Simulation summary

According to HSE06 on r2SCAN geometries, Si3Ge in the P-4m2 structure with 6.25% substitution of Ge by Sb (7.5×10²⁰ cm⁻³) (long-range-ordered alloy, regularly spaced neutral dopants, constrained to the pristine r2SCAN cell, no SO coupling) (remark: this method missed its lab check; the sampled k-points may miss some valleys) has an optical effective mass (undoped host with as many electrons in jellium) of 0.428 m_e and a unscreened plasma energy (undoped host with as many electrons in jellium) of 1.56 eV. According to LAK on r2SCAN geometries, Si3Ge (P-4m2) with P on 0.694% of the Si sites (2.5×10²⁰ cm⁻³) (ordered alloy, periodic array of neutral dopants, site beside 4 Si, at the undoped r2SCAN lattice, site symmetry -42m, no spin-orbit coupling) (remark: the same calculation in HSE06 missed its lab check; another form is close in energy, and other methods may prefer it; the sampled k-points may miss some valleys) has an optical effective mass (undoped host with as many electrons in jellium) of 0.450 m_e and a unscreened plasma energy (undoped host with as many electrons in jellium) of 0.877 eV. At the TASK on r2SCAN geometries level, diamond-cubic Si (Fd-3m) with 3.12% of its atoms replaced by B (1.5×10²¹ cm⁻³) (periodically doped with neutral impurities, r2SCAN cell parameters from before doping, excluding SOC) (remark: the same calculation in HSE06 missed its lab check) shows an optical effective mass (undoped host with as many holes in rigid bands) of 0.362 m_e and a unscreened plasma energy (undoped host with as many holes in rigid bands) of 2.43 eV. According to LAK on r2SCAN+rVV10 geometries, 2H-MoSe2 (P63/mmc) with Ta on 3.12% of the Mo sites (5.0×10²⁰ cm⁻³) (bulk layered crystal, periodic array of neutral dopants, at the undoped r2SCAN+rVV10 lattice, no spin-orbit coupling) (remark: the same calculation in HSE06 missed its lab check; the sampled k-points may miss some valleys) has an optical effective mass (undoped host with as many holes in jellium) of 0.988 m_e and a unscreened plasma energy (undoped host with as many holes in jellium) of 0.839 eV.